Calculated properties

compound	space group	case	method	volumetric strain [%]
CClN	I4mm, No. 107	at 4.5 GPa	HSE06+D3	-27.52
In5Ga3Te4Se4	P3m1, No. 156	at 6 GPa	HSE06+D3	-14.87